r²SCAN+U gives ZrW$_7$Si$_{16}$O$_{48}$ (C2) an incompressibility of 108 GPa. DFT-r2SCAN predicts that ThNi (Pnma) has an incompressibility of 83 GPa. r²SCAN+rVV10 predicts that arsenopyrite-type RuAsS has an incompressibility of 171 GPa. DFT-r2SCAN predicts that Ta$_2$CoB$_2$ (P4/mbm) has an incompressibility of 278 GPa. r²SCAN+rVV10 gives In$_2$BiTe (I4$_1$/amd) an incompressibility of 51 GPa. DFT-PBEsol gives Sc$_5$HfN$_4$ (C2/m) an incompressibility of 153 GPa. DFT-r2SCAN gives MnFeSi2 (P21) an incompressibility of 193 GPa. DFT-r2SCAN predicts that ScGe$_2$ (Cmcm) has an incompressibility of 86 GPa. DFT-r2SCAN gives Li$_3$CrV$_2$O$_6$ (C2/m) an incompressibility of 133 GPa. r²SCAN+U predicts that Cu$_{11}$Mn$_{13}$O$_{32}$ (C2/m) has an incompressibility of 163 GPa. DFT-r2SCAN gives NbAl$_2$ (P6$_3$/mmc) an incompressibility of 151 GPa. DFT-r2SCAN predicts that β-Ta$_3$Ge has an incompressibility of 213 GPa.